At the r2SCAN level, the Pt<sub>Pd</sub> defect (next to 8 Ag and 4 Pd) in Ag<sub>5</sub>Pd<sub>4</sub> (space group C2/m, no. 12) (1 out of 16) shows a substitution energy E<sub>sub</sub> of 0.18 eV. At the r2SCAN+D3(BJ) level, the P<sub>S</sub> defect (site 4 of 10) in NbZr<sub>2</sub>Hf<sub>2</sub>S<sub>10</sub> (space group P3m1, no. 156) (1 out of 30) shows a substitution energy E<sub>sub</sub> of 2.99 eV. At the SevenNet-0 (machine-learned potential) level, the Ag<sub>Cu</sub> defect in CuCo<sub>2</sub>Ru (space group P4/mmm, no. 123) (1 out of 8) shows a substitution energy E<sub>sub</sub> of 1.25 eV. At the r2SCAN level, the Bi<sub>Te</sub> defect in ordered ZnSe<sub>0.75</sub>Te<sub>0.25</sub> (space group Amm2, no. 38) (1 out of 4) shows a substitution energy E<sub>sub</sub> of 2.25 eV. At the HSE06 level, N substituting for Ge (site 2 of 4) in SnGe5 (space group C2221) (1 in 20) (remark: doubtful: it includes the strain energy of another functional's geometry) shows a substitution energy E<sub>sub</sub> of 2.73 eV. At the HSE06 level, the In<sub>Ag</sub> defect in AgPtMo<sub>5</sub>Nb (space group Pmm2, no. 25) (1 out of 4) shows a substitution energy E<sub>sub</sub> of -1.24 eV. At the PBEsol level, the Li<sub>Pb</sub> defect (site 1 of 2) in Pb<sub>3</sub>O<sub>4</sub> (space group Pbam, no. 55) (1 out of 12) shows a substitution energy E<sub>sub</sub> of 1.83 eV. At the MACE-MPA-0 (machine-learned potential) level, the Mo<sub>Ga</sub> defect in chalcopyrite GaCuTe<sub>2</sub> (1 out of 10) shows a substitution energy E<sub>sub</sub> of 2.46 eV.